Simulation summary

| formula | symmetry | system | theory | remark | isotropic hyperfine constant a_iso of ¹³⁹La [MHz] | anisotropic ¹³⁹La hyperfine coupling constant b (A∥ = a + 2b) [MHz] |
|---|---|---|---|---|---|---|
| hexagonal La2O3 | P-3m1 | Hf on La's site next to interstitial H, charge -1, spin 1/2, about Cs symmetry, nucleus: La with 7 O at 2.39 to 2.93 Å, with the most spin, mean of 2 alike | r2SCAN on HSE06 geometries | hardly checked against measurements for such a metal; a lower, rearranged state exists; the cell is far too small for this state; the orbital term is left out, and may be large; the isotropic part lacks core polarization | 24.8 | 8.20 |
| monoclinic hafnium oxide | - | complex of a Sc substitutional on Hf and a La substitutional on Hf, charge -1, spin 1/2, about C1 symmetry, nucleus: La with 7 O at 2.23 to 2.47 Å, part of the defect, 2.35 Å from the atom with the most spin | HSE06 | this charge is never the stable one; the isotropic part lacks core polarization | 145 | 38.1 |